Calculated properties

Crystal & Space group & Functional & Remark & Result \\
\hline
silver lithium scandium chloride (Ag$_{2}$LiScCl$_{6}$) & #225 & GGA-PBE & - & cell volume per atom 23.9 Å^3/atom \\
intermetallic PtAuSn$_{8}$ & #21 & GGA-PBE & without LO-TO splitting & highest Γ-point phonon frequency 138 cm-1 \\
Ga2AlSb3 & I-4m2 & PW91 & - & polycrystalline shear modulus in the Voigt-Reuss-Hill approximation 28.89 GPa; polycrystalline Young's modulus (Hill) 71.72 GPa; elastic constant C$_{11}$ 89.10 GPa; elastic constant C$_{12}$ 16.36 GPa; elastic constant C$_{13}$ 32.84 GPa; elastic constant C$_{33}$ 73.89 GPa \\
Ca3BN2Br3 & R32 & r²SCAN & - & computed lowest direct band-gap energy E$_{dir}$ 3.811 eV \\